{"compound": "gas-phase ion-pair formation e⁻ + BMe2(CH2SiMe3) → BMe2⁺ + CH2SiMe3⁻ + e⁻", "method": "ωB97M-V//ωB97X-D3(BJ)", "remark": "not checked against measurements", "Eth (thermochemical, 0 K) [eV]": 9.57}
{"compound": "interstitial Ni in amorphous La2Si2O7", "system": "charge state +1, EF at midgap, averaged over the lowest-energy site of each cell", "method": "DD-PBE0 on r²SCAN geometries", "remark": "not checked against measurements; a learned potential made the glass; the glass settled further in some cells", "solution energy referenced to the isolated Ni atom [eV]": -3.19}
{"compound": "transition state of the gas-phase oxidative addition Ru(cod)(CO)2 + SiH2Cl2 → Ru(SiH2Cl)(cod)Cl(CO)2", "system": "singlet path; cod: 1,5-cyclooctadiene", "method": "ωB97X-D3(BJ)", "interatomic distance R(Si-Cl) of the cleaving bond [angstrom]": 2.18, "Mayer bond order of the scissile silicon–chlorine bond": 0.81, "r(Ru–Si) for the bond being formed [angstrom]": 2.66, "MBO of the forming Ru–Si bond": 0.43, "r(Ru–Cl) for the bond being formed [angstrom]": 2.47, "MBO of the forming Ru–Cl bond": 0.50}
{"compound": "MgCl2(10-14)", "system": "reaction Mg(CNCH3)* + 2 Cl* → Mg vacancy + MgCl2(CNCH3)(g) at a top Mg atom (originally bonded to 5 Cl), 1.56 nm² cell", "method": "ωB97M-V//r²SCAN+rVV10", "remark": "not checked against measurements", "E_des of the etch product [eV]": 3.21}
{"compound": "α-alumina", "system": "C incorporated on the O sublattice, total magnetic moment 1 μB for q = +3 and 0 μB for q = +2", "method": "HISS", "remark": "it has rearranged away from the named sites; this method missed its lab check", "charge-state transition level (+3/+2) referenced to the VBM [eV]": 3.00, "charge-state transition level (+3/+2) under the CBM [eV]": 6.45}
{"compound": "gas-phase dissociation MnCp(CO)(NH3)⁺ → Mn(CO)(NH3)⁺ + Cp", "method": "ωB97M-V//ωB97X-D3(BJ)", "remark": "not checked against measurements; a ground state's spin is unsure", "dissociation energy at 0 K [eV]": 3.38}
{"compound": "missing O atom with S added, near the boundary of amorphous ZrO2 on amorphous Al2O3", "system": "0.1 Å deep in a-Al2O3, measured from interface 1", "method": "DFT-HSE06", "remark": "one site in one model", "integrated spin density in charge state +1 [μ_B]": 1, "shortest bond distance from the S atom, to a neighbouring Al, charge state +1 [angstrom]": 2.265, "IAO partial charge on S (charge state +1) [e]": -0.08, "largest atomic Hirshfeld spin population, on S, charge state +1 [μ_B]": 0.64}
{"compound": "NH2/NH3-terminated AlN(0001) (3:1 ratio, all surface Al atoms capped)", "system": "band of the wag of NH2 bonded to Al (mixed with the torsion of NH2 bonded to Al; the 3rd highest in wavenumber of 4 such; 3 modes per cell), computational cell 1.0 nm² in area", "method": "DFT-PBEsol", "remark": "not checked against measurements; the slab has an unscreened polarization field; rough, from few k-points", "in-plane IR intensity per cell (x + y) [km/mol]": 40}
{"compound": "single V atom on unsupported 1H-phase MoSe2 monolayer with a pore left by removing one Mo and its full shell of six Se", "system": "adatom binding site, substrate supercell of 74 atoms", "method": "r²SCAN+rVV10", "energy of the highest occupied state referenced to the atom-side vacuum level [eV]": -5.28, "LUMO energy relative to the vacuum level on the atom's side [eV]": -4.96}
{"compound": "initially adsorbate-free W(110) slab with H added at an areal density of 14.2 nm⁻²", "system": "recoil ejection of H from the surface, outward normal impulse on an outermost hydrogen atom bound to the surface via 3 tungsten neighbors, recoil energy 3.294 eV, one trajectory in a 0.85 nm² simulation cell at 0 K", "method": "r²SCAN molecular dynamics", "instantaneous Ek of H in the surface-normal direction at 2.21 fs [eV]": 2.71, "instantaneous Ek of H in the surface-normal direction at 4.81 fs [eV]": 1.63, "instantaneous Ek of H in the surface-normal direction at 8.37 fs [eV]": 0.68, "instantaneous Ek of H in the surface-normal direction at 13.57 fs [eV]": 0.32, "instantaneous Ek of H in the surface-normal direction at 20.56 fs [eV]": 0.17}
{"compound": "otherwise H-covered Ge(110)", "system": "gain peak (mostly the antisymmetric C-H stretch of CH3 bonded to Si) in the infrared difference spectrum (after less before, reacting groups only, field normal to the surface, 20 cm-1 line width) of the step SiH3CH3(g) → SiH2CH3* + H* (at two bonded surface atoms (bare Ge and bare Ge)), 1.4 nm² cell", "method": "r²SCAN+rVV10", "remark": "not checked against measurements; the product may have lower forms", "IR intensity gain per cell, expressed as a single line of equal peak height [km/mol]": 2.4}
{"compound": "pristine Mo(110)", "system": "C atom (in C10H9Ni; bonded to 2 C, and to 3 Mo of the surface) of reacted NiCp2 (split into C10H9Ni (on Mo) and H (on Mo)), areal coverage of 0.89 per square nanometer", "method": "r²SCAN ΔSCF on r²SCAN+rVV10 geometries", "remark": "not checked against measurements; other products may be lower", "C 1s BE shift from C with 4 bonded H neighbors in CH4 vapor (WF of the adsorbate-free surface added) [eV]": -2.60, "carbon 1s chemical shift (initial-state part, relative to carbon bonded to 4 H in CH4 vapour, after adding the work function of the surface without adsorbates) [eV]": 2.09, "final-state (FS) term of the C 1s CLS (ref. C bound to 4 H in CH4 gas, adsorbate-free surface WF added) [eV]": -4.69}